| Formula | Method | Result | measured |
|---|---|---|---|
| Ir(001) on Ga2O3(010) (β-gallia structure) | r²SCAN+rVV10 with HSE06 band edges | n-type barrier height 1.05 eV | Ir on Ga2O3 (β): Schottky barrier for electrons 1.29 eV (n-type, e-beam evaporated contact, ideality factor 1.45, I-V) |
| Imma SiB3(010) on Fm-3m Xe(110) | r²SCAN+rVV10 with HSE06 band edges | VBO (SiB₃ − Xe) 1.28 eV; CBO (SiB₃ − Xe) -3.50 eV | - |